First-principles data

| compound | space group | case | functional | frequency of the lowest Γ-point optical mode (negative values denote imaginary frequencies) [1/cm] |
|---|---|---|---|---|
| InGa₂P₃ | P3m1, No. 156 | -1.2% biaxial strain in the (11-20) plane | DFT (PBE) | 55.37 |